Computed values

According to r2SCAN+D3(BJ), Sb4SSeTe4 (Pm) (remark: doubtful) has an orientationally averaged effective hole mass (harmonic average) of 0.306 mₑ. At the PET-OMAD-S (machine-learned potential) level, La2BiAs (R-3m) shows a ΔE_f of -1.13 eV per atom. According to WC, BaMoN2 (P4/nmm) has a N(E) within ~0.2 eV of E_F of 0.931 states/eV per atom. At the MS2 level, BaCuZnAl (R3m) shows an average volume per atom of 23.7 A^3/atom. At the r2SCAN+D3(BJ) level, Ga2SeS (R3m) (-1% biaxial strain in the (0001) plane) shows a lattice constant a of 3.629 Å, a lattice parameter c of 23.77 Å, a volumetric mass density of 4.603 g/cm3, a mean nearest-neighbor separation of 2.382 Å, a shortest Se nearest-neighbour distance of 2.420 Å and a distance from Se to its farthest first-shell neighbor of 2.420 Å. At the r²SCAN level, CaMo2O5 (P21/m) shows a ΔE_f of -2.19 eV per atom. At the GGA-PBEsol level, Mg5ZnTe6 (P31m) shows a conduction-band effective mass of 0.16 mₑ. According to GGA-PBEsol, Hf2GeN4 (I-42d) (+1.2% uniaxial strain along [001]) has a strain energy per atom of 1.342 meV atom⁻¹ and a σ_uniaxial (tensile > 0) of 2.821 GPa. At the GGA-PBEsol level, Lu6WS12 (R-3) shows a frequency of the lowest Γ-point optical mode (negative values denote imaginary frequencies) of -75.43 cm⁻¹. At the GGA-PBEsol level, CsLaO2 (R3m) shows an average volume per atom of 20.6 A^3/atom. At the PBEsol+U level, BiCrF6 (R-3) shows a maximum spin magnetic moment on a single atom of 2.891 μ_B. At the r²SCAN level, Mn2RuC6As6 (P-31m) shows a frequency of the lowest Γ-point optical mode (negative values denote imaginary frequencies) of 29.08 cm⁻¹.